DFT results

Crystal & Space group & System & Functional & Remark & Result \\
\hline
L12 Ni3Pt & - & Li on the Ni site, substitution level 1/24 & r²SCAN & - & substitution energy -0.4 eV \\
cubic SnSO & No. 198 & - & PBEsol & - & median of the optical transition energies 3.634 eV; excess enthalpy over a mechanical mixture of Pa-3 SnO2 and Pa-3 SnS2 65.71 meV per atom \\
tetragonal TiCu2MgS4 & No. 82 & - & PBEsol & - & isotropic shear modulus μ (Hill approximation) 17.94 GPa; Hill Young's modulus E_H 50.11 GPa; elastic modulus C11 98.24 GPa; elastic modulus C12 69.49 GPa; elastic modulus C13 73.09 GPa; elastic modulus C33 97.76 GPa \\
orthorhombic BiAg4In2Sb & No. 38 & - & PBEsol & - & DOS near E_F (about ±0.4 eV) 0.347 states/eV per atom \\
tetragonal InNi6V & No. 123 & - & r²SCAN & - & a-axis lattice constant 3.609 Å; length of lattice vector c 7.179 Å \\
monoclinic AlGa3In3As7 & No. 8 & Fe on the Ga site (site 2 of 3), substitution level 1/9 & r²SCAN & - & a-axis lattice constant 18.07 Å; b-axis length 4.139 Å; length of lattice vector c 10.12 Å; average distance from the dopant site to its 4 nearest neighbors 2.448 Å; ΔV_atom/V_atom -0.117 % \\
monoclinic Sc5Y3N8 & No. 6 & neutral Y-on-Sc antisite (site 3 of 5), 32-atom host supercell & r²SCAN+D3(BJ)-ATM & - & calculated largest E_g near the Fermi energy 0.331 eV; calculated gap between the highest occupied and lowest unoccupied levels 0.331 eV \\
hexagonal In9Ir2Ba & No. 191 & Fe on the Ir site, substitution level 1/4 & PET-OMat-S (machine-learned potential) & - & substitution energy 0.9 eV \\
trigonal SnPb5S5Se & No. 156 & Ge on the Sn site, substitution level 1/4 & SevenNet-0 (machine-learned potential) & - & substitution energy 0.4 eV \\
monoclinic SnGaAg4 & No. 12 & neutral Ga vacancy defect, 24-atom host supercell & r²SCAN & - & DOS near E_F (about ±0.4 eV) 0.296 states/eV per atom \\
trigonal Ga2In2S3Te & No. 156 & Br on the S site (site 1 of 3), substitution level 1/12 & PBEsol+D3(BJ) & - & calculated gap between the highest occupied and lowest unoccupied levels 0.000 eV \\
monoclinic Zn4Pd4La3 & No. 12 & Ga on the Zn site, substitution level 1/12 & HSE06 & - & substitution energy -0.5 eV \\
SnPbGe4Si10 & Amm2 & - & GFN1-xTB (tight binding) & - & Θ_D (elastic) 340.9 K \\
orthorhombic Rh5Sr2Ge4 & No. 69 & Sb on the Ge site, substitution level 1/12 & HSE06 & - & substitution energy -0.2 eV \\
rhombohedral Al3CuNi & No. 160 & - & r²SCAN & - & a-axis lattice constant 2.760 Å; length of lattice vector c 30.46 Å; density 5.036 g cm⁻³; average nearest-neighbor distance 2.502 Å; shortest interatomic distance 2.451 Å \\
RhPtGe2 & Pmn21 & (010) surface, 11.1 Å film & LDA & - & workfunction 5.0 eV \\
HfTiSnS6 & Cm & neutral F interstitial, 27-atom cell, from the pure elements & LDA & doubtful: it includes the strain energy of another functional's geometry & formation energy E_f -2.8 eV \\
orthorhombic RuIr3Sc2As4 & No. 21 & - & r²SCAN & doubtful: the cell and its end members may not have kept one structure & excess enthalpy over a mechanical mixture of I4/mmm ScRu2As2 and I4/mmm ScIr2As2 -10.87 meV per atom \\
cubic Al3MnBa & No. 221 & - & optB88-vdW & - & DOS near E_F (about ±0.4 eV) 0.413 states/eV per atom \\
monoclinic Cd2Rb2OSe2 & No. 12 & neutral O vacancy defect, 28-atom cell, μ_i = μ_i(pure element) & r²SCAN+rVV10 & doubtful: it includes the strain energy of another functional's geometry & formation energy E_f 3.0 eV \\
tetragonal ordered Ba2.5Ca0.5Mg2 & No. 123 & Al on the Mg site (site 2 of 2), substitution level 1/16 & PBEsol & - & substitution energy -0.1 eV \\
tetragonal GaCa5(110) slab & No. 123 & slab thickness = 5.3 Å & vdW-DF3-opt2 & - & DOS near E_F (about ±0.2 eV) 1.111 states/eV per atom \\
tetragonal ZnCu3Ni4(100) slab & No. 139 & slab thickness = 7.9 Å & PET-OMat-S (machine-learned potential) & - & specific surface energy 1.7 J m⁻² \\
tetragonal W8V & No. 139 & - & BEEF-vdW & - & DOS near E_F (about ±0.2 eV) 0.420 states/eV per atom \\